Calculated properties

Calculations on In2GaPBi2 (I-4m2, No. 119) with MACE-MPA-0 (machine-learned potential) yield a lowest zone-centre optic mode frequency (negative when imaginary) of 39.68 1/cm.

With MACE-MPA-0 (machine-learned potential), we obtain for MnAl2Mg2S6 (C2/m, No. 12) a lowest zone-centre optic mode frequency (negative when imaginary) of 89.91 1/cm.

Calculations on Ni2RhIr7 (P3m1, No. 156) with PET-OMat-S (machine-learned potential) yield a lowest zone-centre optic mode frequency (negative when imaginary) of 28.62 1/cm.

With GFN1-xTB (tight binding), we obtain for Ag15Pt (P-6m2, No. 187) a lowest zone-centre optic mode frequency (negative when imaginary) of 43.69 1/cm.

Calculations on RbAg2TlSe2 (P-3m1) with r2SCAN meta-GGA yield a lowest zone-centre optic mode frequency (negative when imaginary) of 41.78 1/cm.

Calculations on BiCsS2 (R3m, No. 160) with GGA-PBEsol yield a lowest zone-centre optic mode frequency (negative when imaginary) of 42.59 1/cm, an average high-frequency dielectric constant of 7.913 and a n_avg (long-wavelength limit, mean over directions) of 2.813.

With PET-OMat-S (machine-learned potential), we obtain for PbMn7 (Fm-3m, No. 225) a lowest zone-centre optic mode frequency (negative when imaginary) of 85.79 1/cm.

With MACE-MPA-0 (machine-learned potential), we obtain for Cu2SrS4 (I4_1/a, No. 88) a lowest zone-centre optic mode frequency (negative when imaginary) of 44.35 1/cm.

With GGA-PBEsol, we obtain for Cu4Au (I4/mmm, No. 139) a lowest zone-centre optic mode frequency (negative when imaginary) of 76.89 1/cm.

With MACE-MPA-0 (machine-learned potential), we obtain for MnRuBi3 (Cmmm) a lowest zone-centre optic mode frequency (negative when imaginary) of 29.78 1/cm.

With PET-OMAD-S (machine-learned potential), we obtain for Sn3SeTe2 (P-3m1, No. 164) a lowest zone-centre optic mode frequency (negative when imaginary) of 30.37 1/cm.

Calculations on Au4PdCa5 (P4/mmm, No. 123) with PET-OMAD-S (machine-learned potential) yield a lowest zone-centre optic mode frequency (negative when imaginary) of 32.46 1/cm.

Calculations on AlW4Mo5 (P4/mmm) with MACE-MPA-0 (machine-learned potential) yield a lowest zone-centre optic mode frequency (negative when imaginary) of 53.79 1/cm.

Calculations on W7Ta (Cmmm, No. 65) with HSE06 hybrid DFT yield a lowest zone-centre optic mode frequency (negative when imaginary) of 149.2 1/cm.

With PET-OMat-S (machine-learned potential), we obtain for W4Nb5 (P-3m1, No. 164) a lowest zone-centre optic mode frequency (negative when imaginary) of 99.10 1/cm.

With MACE-MPA-0 (machine-learned potential), we obtain for AlFeMnW (F-43m, No. 216) a lowest zone-centre optic mode frequency (negative when imaginary) of 164.1 1/cm.